## TaNbSe (P4mm), P4mm order with 27% unlike pairs
HSE06+D3(BJ) results
calculated band gap: 0.00 eV

## monoclinic AgAlSe₂O₈ (C2/m, #12), at p = 2 GPa
HSE06 hybrid DFT results
volume: 12.8 Å³ per atom

## trigonal RuNiAl (P3m1, #156)
vdW-DF-cx results
density of states within about 0.2 eV of the Fermi level: 1.075 states/eV per atom
largest spin moment on one atom: 0.000 μB

## orthorhombic ordered Mg₀.₂₅Cd₀.₇₅Se₀.₇₅Te₀.₂₅ (Pmm2, #25), using the MgPb₃Se₃Te cell parameters
HSE06 hybrid DFT results
remark: doubtful: a control may not isolate what it is meant to, or may not be quite as described
calculated smallest direct gap: 0.551 eV

## rhombohedral ordered Ga₀.₂₅Al₀.₇₅P₀.₇₅As₀.₂₅ (R3m, #160), using the GaAl₃P₃Sb cell parameters
HISS+SOC results
calculated band gap: 2.32 eV

## rhombohedral ordered Sn₀.₅Si₀.₁₂₅Ge₀.₃₇₅ (R3m, #160), under uniaxial strain of -0.75% in the [0001] direction
DFT (PBEsol) results
volume: 28.1 Å³ per atom

## tetragonal Fe₂Ni₉Pb (P4/mmm, #123)
PBEsol+DMFT results
largest lasting moment of a d shell in the paramagnet: 2.597 μB
largest instantaneous moment of a d shell: 2.800 μB

## MnTeO3 (P21/c)
MS2 results
remark: not the ground state
largest spin moment on one atom: 4.489 μB

## hexagonal TiIrGe (P6̄2m, #189)
DFT (PBEsol) results
formation energy: -0.74 eV per atom

## Na3NO3Se (R3c)
r2SCAN meta-GGA results
calculated smallest direct gap: 3.224 eV

## tetragonal Sc₅PdGe₄ (P4/mmm, #123)
PET-OMat-S (machine-learned potential) results
formation energy: -0.67 eV per atom

## cubic Ba₂ZnSeO₆ (Fm3̄m, #225)
PBEsol+D3(BJ) results
volume: 12.3 Å³ per atom